First-principles data

Formula & Space group & System & Theory & Remark & Substitution energy [eV] \\
\hline
TaMo2 & P-3m1 & Re substituting for Mo (next to 2 Mo and 6 Ta), 1 in 24 & vdW-DF3-opt1 & doubtful: it includes the strain energy of another functional's geometry & -0.37 \\
NbRhSe$_{2}$Te$_{2}$ & Pm, #6 & Cl atom occupying a Se lattice site (ClSe) (next to 2 Nb and 1 Rh), 1 in 8 & LDA & doubtful: it includes the strain energy of another functional's geometry & -0.30 \\